DFT results

Formula & Case & Functional & Remark & Result \\
\hline
Rh5 cluster on Ru(0001) & lowest-energy 3D or upright configuration & r2SCAN+rVV10 & - & minimum intra-cluster Rh-Rh bond length 2.45 Å; d_min to surface Ru 2.47 Å; qB(cluster) -0.46 e; cluster-projected net spin moment, Hirshfeld scheme 0.0 Bohr magnetons; cluster adhesion energy referenced to the unrelaxed gas-phase cluster in its supported shape (positive means bound) 13.18 eV \\
Ga-doped polar orthorhombic Hf0.75Zr0.25O2 (Pca2₁) with Ga on 6.25% of cation sites and charge-compensating vacancies on 1.56% of O sites & at zero stress, single quasirandom Hf23Zr7Ga2O63 supercell without domain walls, tensor axes: 1 long axis, 3 along P (P = 0 in fluorite) & DFT (r2SCAN) & not checked against measurements & elastic constant C44 79 GPa; elastic constant C55 65 GPa; elastic constant C66 105 GPa \\
IrH(CO)3_ads on iridium (111) & - & rev-vdW-DF2 & - & nearest-neighbor distance from adsorbate Ir to surface Ir 2.63 Å; closest C(ads)–Ir(surf) contact 1.96 Å; closest H(ads)–Ir(surf) contact 1.69 Å; longest Ir–C bond in the adsorbed species 2.17 Å; longest C–O bond in the adsorbed species 1.18 Å; intramolecular Ir–H bond length of the adsorbed species 1.88 Å \\
gas-phase dissociation CH2C≡CH → CH2C + CH & parent molecule: propargyl radical & PBE0-D3(BJ)//ωB97X-D3(BJ) & not checked against measurements & BDE at 0 K 7.13 eV \\
5-layer stack of BN in Ab Bc Ca Ab Ba stacking & bottom-up stacking notation, uppercase anions & HSE06 on r2SCAN+rVV10 geometries & not checked against measurements & vacuum-aligned VBM at K (upper-side vacuum) -6.274 eV; layer-projected weight of the valence band maximum (VBM) on layer 1 from the bottom 100 %; layer-projected weight of the valence band maximum (VBM) on layer 2 from the bottom 0.00 %; layer-projected weight of the valence band maximum (VBM) on layer 3 from the bottom 0.00 %; layer-projected weight of the valence band maximum (VBM) on layer 4 from the bottom 0.00 %; layer-projected weight of the valence band maximum (VBM) on layer 5 from the bottom 0.00 % \\
surplus Cu atom in BPSG with three B and two P atoms per 14 Si atoms & Fermi level at the middle of the band gap & PBEsol on r2SCAN geometries & not checked against measurements; the glass is a bond-switching model & charge state with the lowest formation energy 1 e \\
gas-phase reaction GeEt4 → GeHEt3 + C2H4 & - & CCSD(T)//PBE0-D3(BJ) & not checked against measurements & enthalpy of activation at 298 K (one step) 380.7 kJ mol⁻¹ \\
a-Al2O3 between two TiN(001) contacts (5.2 extra O/nm²) & O atom (bonded to 1 Ti at 1.70 Å and 1 Al at 1.84 Å with an angle of 172°; 1.9 Å into the amorphous Al2O3 from the electrode's outer plane) in a stack & r2SCAN ΔSCF & atoms' shifts narrowly missed their lab check; one small model of the interface; the stack has a lower, rebuilt form; the shift's zero is unsure by a few tenths of an eV & O 1s CLS vs. mean BE in a-Al2O3 at 3–5.5 Å from the metal -1.41 eV \\
α-cristobalite SiO2(101) with 4.9 single silanols per nm² & gain peak (mostly the O-H stretch of weakly hydrogen-bonded OH bonded to Si; the lower in wavenumber of 2 such) in the infrared difference spectrum (after less before, reacting groups only, field normal to the surface, 20 cm-1 line width) of the step O-H* + Si(nPr)Cl3 → O-Si(nPr)Cl2* + HCl, 1.6 nm² cell & r2SCAN+rVV10 & not checked against measurements; the product may have lower forms & IR intensity gained per cell (single-line equivalent at equal height) 84 km/mol \\
intermediate complex in the ligand exchange TaI5 + BH3 → TaHI4 + BH2I in the gas phase & singlet spin state, old bonds retained alongside the new & ωB97X-D3(BJ) & - & Ta-I bond length (bond that breaks during the reaction) 2.77 Å; Ta-I MBO (bond broken on reaction) 0.73; B-H bond length (bond that breaks during the reaction) 1.27 Å; B-H MBO (bond broken on reaction) 0.54; Ta-H bond distance (bond that forms during the reaction) 1.96 Å; bond order (Mayer) of the Ta–H bond formed on going from reactants to products 0.35 \\
the Σ3 (112)[1-10] symmetric tilt grain boundary in diamond-cubic Si & - & DFT (r2SCAN) & a lower structure may exist & shortest Si-Si distance 2.30 Å \\
amorphous ternary oxide containing indium and gallium in a mole ratio of 1 to 1 & In atom (with a share of the trapped electrons; neighbours O at 2.09, 2.19, 2.29 and 2.38 Å; nearest metal In at 2.87 Å; 1.55 Å from the defect) at an O vacancy (charge 0; the missing O was bonded to 2 In and 1 Ga; nearest metals In at 1.6 Å, In at 1.8 Å, Ga at 2.2 Å, Ga at 3.6 Å and Ga at 3.7 Å) & DFT (r2SCAN) & not checked against measurements; a learned potential made the glass; with the core hole its sign may differ & initial-state In 1s core-level shift (CLS) from the mean In binding energy in the defect-free film 0.04 eV; defect-induced initial-state shift in the In 1s binding energy of the same atom 0.31 eV \\